Formula & Case & Method & Highest occupied molecular orbital (HOMO) energy [eV] & Lowest unoccupied molecular orbital (LUMO) energy (state may be diffuse) [eV] & Solvation energy from a continuum solvent model [kJ/mol] & Dipole moment about the center of mass [D] \\
\hline
[GaI₂(H₂O)₄]+ in water & geometry: octahedral, multiplicity: 1 & ωB97M-V/SMD//B3LYP-D4 with no outer waters & -8.982 & -0.012 & -418.5 & 22.08 \\
aqueous [Bi(C6H5O2)(H2O)6]²⁺ & distorted pentagonal bipyramidal, singlet, ligand bound by 1 phenolic O, protonated at phenolic O; ligand, in any protonation state: catecholate & ωB97M-V/SMD//B3LYP-D4 with no outer waters & -8.356 & 0.468 & -878.5 & 5.55 \\
aqueous [Bi(NO3)(OH)(H2O)5]⁺ & distorted pentagonal bipyramidal, singlet, ligand bound by 1 O; ligand, in any protonation state: nitrate & ωB97M-V/SMD//B3LYP-D4 with no outer waters & -10.197 & 0.510 & -447.6 & 17.84 \\
aqueous [Sn(C2H7NO)(OH)(H2O)]⁺ & distorted seesaw, singlet, ligand bound by 1 alcohol OH and 1 amine N, protonated at coordinated alcohol O; ligand, in any protonation state: ethanolamine & ωB97M-V/SMD//B3LYP-D4 with no outer waters & -9.266 & 0.691 & -283.6 & 5.37 \\
[Cu(C₆H₁₈N₄)]+ in water & roughly tetrahedral, singlet, ligand bound by 4 amine N; ligand, in any protonation state: triethylenetetramine & ωB97M-V/SMD//B3LYP-D4 with no outer waters & -7.781 & 0.948 & -194.8 & 1.04 \\
[Zr(C₂O₄)₂(OH)(H₂O)₃]⁻ dissolved in water & dodecahedral, singlet, ligand bound by 4 carboxyl O; ligand, in any protonation state: oxalate & ωB97M-V/SMD//B3LYP-D4 with no outer waters & -9.907 & 0.659 & -450.6 & 27.41 \\